Simulation summary

| Crystal | Space group | Case | Theory | Result | experiment |
|---|---|---|---|---|---|
| orthorhombic manganese vanadium carbide MnVC2 | Amm2 | - | PET-OMat-S (machine-learned potential) | lowest optical phonon at the zone centre (negative if imaginary) 180.2 cm⁻¹ | - |
| w-BN | P63mc | +3% uniaxial strain along [0001], other dimensions held | PBEsol+D3(BJ) | lowest optical phonon at the zone centre (negative if imaginary) 464.7 cm⁻¹; mean electronic relative permittivity 4.689 | unstrained BN (phase not stated): electronic permittivity 4.5 (optical dielectric constant) |